Computed values

compound	symmetry	theory	remark	result
Mn2Ca2Ge2N	C2/m, monoclinic	r²SCAN	-	average Bader volume per Ca atom 13.4 Å^3; average Bader volume per Mn atom 14.0 Å^3; average Bader volume per Ge atom 26.7 Å^3; average Bader volume per N atom 15.8 Å^3
Ag5S	Cmmm, orthorhombic	r²SCAN	-	elastic stiffness constant C11 117 GPa; elastic stiffness constant C12 78.2 GPa; elastic stiffness constant C13 92.2 GPa; elastic stiffness constant C22 116 GPa; elastic stiffness constant C23 83.9 GPa; elastic stiffness constant C33 114 GPa
TiNiS2	Pnma, orthorhombic	r²SCAN	-	color coordinate L* 72; a* 2; colour coordinate b* 0.00; CIE 1976 a,b chroma 2
InMnZnS4	Imma, orthorhombic	r²SCAN	-	principal component of the electric field gradient at the zinc site -1.31 ×10²¹ V/m²; electric field gradient asymmetry η at the zinc nucleus 0.52; magnitude of the Zn quadrupole coupling constant 3.86 MHz; highest Zn NQR frequency 1.11 MHz; principal component of the electric field gradient at the manganese site 1.03 ×10²¹ V/m²; electric field gradient asymmetry η at the manganese nucleus 0.22
SnCuLaSe3	Cmcm, orthorhombic	r2SCAN+rVV10	-	magnitude of the Cu quadrupole coupling constant 3.66 MHz; highest Cu NQR frequency 1.96 MHz; principal component of the electric field gradient at the tin site -3.64 ×10²¹ V/m²; electric field gradient asymmetry η at the tin nucleus 0.27
FeMnNbHf	P4mm, tetragonal	r²SCAN	-	magnitude of ms(Nb) with SOC 0.19 μ_B; magnitude of ms(Fe) with SOC 1.20 μ_B
GaIrSc2	P4/mmm, tetragonal	r²SCAN	-	dNN(Sc–Ga) 2.83 Å; dNN(Sc–Ir) 2.83 Å
Zn3Pt4Sr2Ge	P-4m2, tetragonal	r²SCAN	metallic, and in good metals electrons carry most of the heat	bulk-to-shear modulus ratio 4.43; speed of sound (longitudinal) 3.58 km/s; vt 1.49 km/s; average sound velocity 1.69 km/s; ΘD 186 K; κph,min 0.50 W/m-K
CdPd6V	P4/mmm, tetragonal	r²SCAN	-	occupation n_3d per V atom 3.7; mean energy of the filled vanadium 3d states measured from the Fermi level -2.16 eV; occupation n_4d per Pd atom 9.3; mean energy of the filled palladium 4d states measured from the Fermi level -2.75 eV; occupation n_4d per Cd atom 10; mean energy of the filled cadmium 4d states measured from the Fermi level -8.68 eV
CaCu5In	R-3m	r²SCAN	-	Re(ε) at 633 nm -14; imaginary part of the dielectric function at 633 nm 11
In2Ti8C3N3	P-3m1, trigonal	r²SCAN	-	Drude plasma energy ħΩ_p 2.18 eV; square root of the mean-square Fermi velocity 2.62 ×10⁵ m/s; figure of merit ρ0λ 28.6 ×10⁻¹⁶ Ω m²; plasma frequency along the direction where it is lowest 1.47 eV; ωp,max 2.46 eV; product of resistivity and electron mean free path along the most favourable axis 22.8 ×10⁻¹⁶ Ω m²
C12H20BPSi	P21, monoclinic	r2SCAN+rVV10 shifted to the HSE06 gap	-	index of refraction for b-polarized light (589 nm) 1.67; refractive index along a* (λ = 589 nm) 1.76; n (E ∥ c, λ = 589 nm) 1.85